Calculations on substitutional W on the Pt site (next to 3 Pt and 3 Te) in monoclinic Pt2Te3 [C2/m, no. 12] (site fraction 1/12) with TM yield a density of states within about 0.4 eV of the Fermi level of 0.357 states/eV per atom. Calculations on orthorhombic MgCd2 [Fmmm, no. 69] with PBEsol yield a density of states within about 0.4 eV of the Fermi level of 0.358 states/eV per atom. Calculations on orthorhombic La3Ru [Pnma, no. 62] with HSE06 yield a density of states within about 0.4 eV of the Fermi level of 0.851 states/eV per atom. With r2SCAN+SOC, we obtain for a neutral Pt vacancy (12-fold site) in tetragonal ScPt5P [P4/mmm, no. 123] (28-atom supercell) a density of states within about 0.4 eV of the Fermi level of 0.246 states/eV per atom. Calculations on cubic Sc6Al2CO [Fm-3m, no. 225] with r2SCAN yield a density of states within about 0.4 eV of the Fermi level of 0.455 states/eV per atom. With HSE06, we obtain for substitutional Nb on the Ta site (site 1 of 3) in trigonal Ta3Si5C8 [P3m1, no. 156] (11.1% Nb doping) a density of states within about 0.4 eV of the Fermi level of 0.216 states/eV per atom. Calculations on a neutral P vacancy in rhombohedral InB4N4P [R3m, no. 160] (40-atom supercell) with WC yield a density of states within about 0.4 eV of the Fermi level of 0.127 states/eV per atom. Calculations on trigonal NbMo3Fe8 [P3m1, no. 156] with HISS yield a density of states within about 0.4 eV of the Fermi level of 0.321 states/eV per atom, a spin polarisation near the Fermi level of 32.82 % and a largest spin moment on one atom of 3.035 μB. Calculations on a neutral Ta-on-Ti antisite defect in tetragonal Hf2TiTaN [P4/mmm, no. 123] (30-atom supercell) with vdW-DF3-opt1 yield a density of states within about 0.4 eV of the Fermi level of 0.745 states/eV per atom. Calculations on substitutional Mo on the Ge site (site 1 of 3) in trigonal IrGe4 [P3_121, no. 152] (site fraction 1/24) with r2SCAN yield a density of states within about 0.4 eV of the Fermi level of 0.253 states/eV per atom. With r2SCAN, we obtain for a neutral O interstitial in Ca2Cu3AlGe4 [P-4m2] (30-atom cell) a density of states within about 0.4 eV of the Fermi level of 0.277 states/eV per atom. With r2SCAN, we obtain for orthorhombic Au4Li3 [Immm, no. 71] a density of states within about 0.4 eV of the Fermi level of 0.235 states/eV per atom, a shear modulus (Hill average) of 27.58 GPa, a Young's modulus (Hill average) of 73.77 GPa, a Poisson's ratio (Hill average) of 0.337, a longitudinal speed of sound in a polycrystal of 3.016 km/s and a transverse speed of sound in a polycrystal of 1.495 km/s. Calculations on tetragonal NbRhPtPd [I-4m2, no. 119] with r2SCAN+SOC yield a density of states within about 0.4 eV of the Fermi level of 0.642 states/eV per atom. With r2SCAN, we obtain for Ag substituting for Zn (site 1 of 5) in IrZn15 [P-6m2] (1 in 45) a density of states within about 0.4 eV of the Fermi level of 0.226 states/eV per atom. Calculations on Co8Ge [I4/mmm] with LDA yield a density of states within about 0.4 eV of the Fermi level of 1.224 states/eV per atom, a spin polarisation near the Fermi level of -44.16 % and a largest spin moment on one atom of 1.399 μB. Calculations on triclinic Mn2VB4 [P1, no. 1] with r2SCAN yield a density of states within about 0.4 eV of the Fermi level of 0.368 states/eV per atom, a spin polarisation near the Fermi level of 17.45 %, a largest spin moment on one atom of 2.857 μB and an energy of mixing from Mn3B4 and V3B4 in the Immm structure of 15.46 meV/atom.